Computed values

When the reaction N2H4* → NH2NH* + H* on Mo(321) precovered with 6.3 I per nm² (1.11 nm² cell) is calculated with harmonic transition-state theory on r2SCAN+rVV10//rev-vdW-DF2 (remark: the same calculation in rev-vdW-DF2 missed its lab check on clean surfaces' barriers; the barrier may be too high, as the path starts above the reactants' lowest state; any barrier to entering the layer is left out), the log10(sr) at 300 °C, with sr the reactive sticking coefficient without blocking by the layer is 0.0.
We ran harmonic transition-state theory on rev-vdW-DF2 on the reaction Ru(cymene)(tmm)* → Ru(cyclo[C(C(CH3)2)CHCHC(CH3)CHCH])(tmm)* + H* on Ru(0001) precovered with 3.8 NH per nm² (1.59 nm² cell, cymene: p-cymene, tmm: trimethylenemethane) (remark: this method missed its lab check on clean surfaces' barriers; any barrier to entering the layer is left out; may be too fast, as any rise to the separated fragments isn't counted) and found that its log10(sr) at 300 °C, with sr the reactive sticking coefficient without blocking by the layer is -0.1.